{"compound": "monoclinic BiO₂", "space_group": "C2/c", "method": "r2SCAN+rVV10", "bulk modulus K [GPa]": 93}
{"compound": "MgAlCrO₄ spinel", "space_group": "Imma", "method": "r2SCAN+U", "bulk modulus K [GPa]": 193}
{"compound": "monoclinic La₂SiO₅", "space_group": "C2/c", "method": "r2SCAN+rVV10", "bulk modulus K [GPa]": 80}
{"compound": "CoSn2", "space_group": "I4/mcm", "method": "DFT-r2SCAN", "bulk modulus K [GPa]": 105}